First-principles data

* ordered Mg0.5Hg0.5S (Pmc21): SevenNet-0+D3(BJ) (machine-learned potential) (remark: without LO-TO splitting) highest phonon wavenumber at q = 0 (without LO–TO splitting) 336 cm^-1